Simulation summary

Calculations on Mg2SSe [P3m1] with GGA-PBEsol yield a volume of 24.3 Å³ per atom.